Calculated properties

| Formula | Space group | Functional | Result |
|---|---|---|---|
| BaBr3 | P21/m | r²SCAN+rVV10 | imaginary dielectric function ε_2 (interband only) at 0.5 eV 0.00; imaginary dielectric function ε_2 (interband only) at 0.75 eV 0.00; imaginary dielectric function ε_2 (interband only) at 1 eV 0.00; imaginary dielectric function ε_2 (interband only) at 1.25 eV 0.00; imaginary dielectric function ε_2 (interband only) at 1.5 eV 0.02; imaginary dielectric function ε_2 (interband only) at 2 eV 0.11 |
| Nb2Ni3Zn | Fmmm | r2SCAN | imaginary dielectric function ε_2 (interband only) at 3 eV 20; imaginary dielectric function ε_2 (interband only) at 5 eV 9.2 |
| Ca5Pd2Ag2 | Cmce | r2SCAN | imaginary dielectric function ε_2 (interband only) at 3 eV 5.3; imaginary dielectric function ε_2 (interband only) at 5 eV 3.1 |
| Rh6Ga2B | Fm-3m | r2SCAN | imaginary dielectric function ε_2 (interband only) at 3 eV 13; imaginary dielectric function ε_2 (interband only) at 5 eV 6.4 |
| Hf2Rh2In | P4/mbm | r2SCAN | imaginary dielectric function ε_2 (interband only) at 3 eV 16; imaginary dielectric function ε_2 (interband only) at 5 eV 13 |
| TaSeS2 | Pnma | r2SCAN | imaginary dielectric function ε_2 (interband only) at 3 eV 5.5; imaginary dielectric function ε_2 (interband only) at 5 eV 9.5 |
| Ca2Mg3Ir2Ga | Cm | r2SCAN | imaginary dielectric function ε_2 (interband only) at 0.5 eV 88; imaginary dielectric function ε_2 (interband only) at 0.75 eV 51; imaginary dielectric function ε_2 (interband only) at 1 eV 31; imaginary dielectric function ε_2 (interband only) at 1.25 eV 23; imaginary dielectric function ε_2 (interband only) at 1.5 eV 18; imaginary dielectric function ε_2 (interband only) at 2 eV 16 |
| LaZn2Al6 | P4/mmm | r2SCAN | imaginary dielectric function ε_2 (interband only) at 3 eV 14; imaginary dielectric function ε_2 (interband only) at 5 eV 3.6 |
| In4SbAs3 | P-43m | r²SCAN+rVV10 | imaginary dielectric function ε_2 (interband only) at 3 eV 9.5; imaginary dielectric function ε_2 (interband only) at 5 eV 9.2 |
| SrYNi2P2 | P-3m1 | r2SCAN | imaginary dielectric function ε_2 (interband only) at 0.5 eV 24; imaginary dielectric function ε_2 (interband only) at 0.75 eV 34; imaginary dielectric function ε_2 (interband only) at 1 eV 22; imaginary dielectric function ε_2 (interband only) at 1.25 eV 13; imaginary dielectric function ε_2 (interband only) at 1.5 eV 8.9; imaginary dielectric function ε_2 (interband only) at 2 eV 11 |
| Sr3Pd3Zn8 | Immm | r2SCAN | imaginary dielectric function ε_2 (interband only) at 0.5 eV 87; imaginary dielectric function ε_2 (interband only) at 0.75 eV 46; imaginary dielectric function ε_2 (interband only) at 1 eV 31; imaginary dielectric function ε_2 (interband only) at 1.25 eV 22; imaginary dielectric function ε_2 (interband only) at 1.5 eV 19; imaginary dielectric function ε_2 (interband only) at 2 eV 13 |
| TmScIn2Te4 | P2/m | r²SCAN+rVV10 | imaginary dielectric function ε_2 (interband only) at 0.5 eV 0.11; imaginary dielectric function ε_2 (interband only) at 0.75 eV 0.22; imaginary dielectric function ε_2 (interband only) at 1 eV 0.45; imaginary dielectric function ε_2 (interband only) at 1.25 eV 0.95; imaginary dielectric function ε_2 (interband only) at 1.5 eV 2.8; imaginary dielectric function ε_2 (interband only) at 2 eV 5.1 |